{"compound": "Zr4In2AlGa", "space_group": "Cmmm", "system": "2 + 2 superlattice", "method": "MACE-MPA-0 (machine-learned potential)", "ΔEf [eV/atom]": -0.4}
{"compound": "Zn2Sn2PBi2Sb", "space_group": "P1", "method": "r²SCAN", "remark": "doubtful: it includes the strain energy of another functional's geometry", "ΔEf [eV/atom]": 0.0}
{"compound": "Zr2TaVN2", "space_group": "P4mm", "method": "r²SCAN", "ΔEf [eV/atom]": -1.4}
{"compound": "Pt3Au", "space_group": "Pm-3m", "method": "PBEsol", "ΔEf [eV/atom]": 0.1}
{"compound": "Zr4IrCu", "space_group": "P4/mmm", "method": "MACE-MPA-0 (machine-learned potential)", "ΔEf [eV/atom]": -0.4}
{"compound": "Ni2BC", "space_group": "Amm2", "system": "m/n superlattice, m = 3, n = 3", "method": "r²SCAN", "ΔEf [eV/atom]": 0.2}
{"compound": "Ba2MgCu3Sb2P2", "space_group": "Pm", "system": "m/n superlattice, m = 2, n = 2", "method": "PET-OMAD-S (machine-learned potential)", "ΔEf [eV/atom]": -0.6}
{"compound": "ScAlSb2", "space_group": "P63mc", "method": "MS0", "remark": "doubtful: it includes the strain energy of another functional's geometry", "ΔEf [eV/atom]": -0.4}
{"compound": "CoAlSi", "space_group": "P4/nmm", "method": "PBEsol", "ΔEf [eV/atom]": -0.5}
{"compound": "RbCs2Cu3P2", "space_group": "R-3m", "method": "LDA", "remark": "doubtful: it includes the strain energy of another functional's geometry", "ΔEf [eV/atom]": -0.3}
{"compound": "Ti4Zn2ON", "space_group": "C2/m", "system": "m/n superlattice, m = 2, n = 2", "method": "SevenNet-0 (machine-learned potential)", "ΔEf [eV/atom]": -1.2}
{"compound": "Pd4Ag2ZnHg", "space_group": "P4/mmm", "system": "1 + 1 superlattice", "method": "HSE06", "remark": "doubtful: it relaxed to a cell whose proportions differ from the given one's by over 8%", "ΔEf [eV/atom]": -0.4}
{"compound": "AgAuIn2", "space_group": "P21/c", "system": "m/n superlattice, m = 2, n = 2", "method": "MACE-MPA-0 (machine-learned potential)", "ΔEf [eV/atom]": -0.1}
{"compound": "CrFeIr6", "space_group": "P4/mmm", "system": "1 + 1 superlattice", "method": "optPBE-vdW", "ΔEf [eV/atom]": -0.1}
{"compound": "BaGa3Al", "space_group": "I4mm", "method": "PBEsol", "ΔEf [eV/atom]": -0.4}
{"compound": "W6SnPb", "space_group": "Pm-3", "system": "m/n superlattice, m = 1, n = 1", "method": "HSE06", "ΔEf [eV/atom]": 0.6}